| Compound | Space group | System | Method | Remark | Result |
|---|---|---|---|---|---|
| CSi3 | Cm | - | HISS | - | DOS near EF (about ±0.2 eV) 0.021 states/eV per atom |
| YCuSSe | Cmm2 | - | DFT-HSE06 | - | calculated direct band gap 1.991 eV |
| PtZr6Sb2 | P-62m | +2.4% biaxial strain in the (11-20) plane | DFT-r2SCAN | - | calculated VBM–CBM gap 0.00 eV |
| In4NPAs2 | R3m | +1% uniaxial strain along [1-100] | DFT (LDA) | - | DOS near EF (about ±0.2 eV) 0.096 states/eV per atom; E(ε) − E(0) 0.525 meV per atom; uniaxial normal stress (compression negative) 0.720 GPa |
| Cd2PCl2 | C2/m | - | MACE-MPA-0 (machine-learned potential) | doubtful: it relaxed to a cell whose proportions differ from the given one's by over 8% | wavenumber of the lowest-lying optical phonon at the Brillouin zone centre (negative if imaginary) -37.67 1/cm |
| SrAsPN4 | Cc | - | DFT-HSE06 | - | calculated direct band gap 4.629 eV |
| Ti2Ru3Sb2 | R3m | - | DFT-r2SCAN | - | average volume per atom 16.8 Å3/atom |
| BiNa2CsF6 | R3 | - | DFT-PBEsol | - | wavenumber of the lowest-lying optical phonon at the Brillouin zone centre (negative if imaginary) 56.13 1/cm; mean electronic dielectric constant ε∞ 2.390; orientationally averaged refractive index in the long-wavelength limit 1.546; optical birefringence (extraordinary minus ordinary) -0.032 |